CuO4Zn3 (Amm2, orthorhombic); MACE-MPA-0 (machine-learned potential); atomic volume: 12.4 Å3/atom
IKMgNiO6 (P312, trigonal), +3.6% (0001) biaxial strain; r2SCAN meta-GGA; (0001) out-of-plane strain: -0.688 %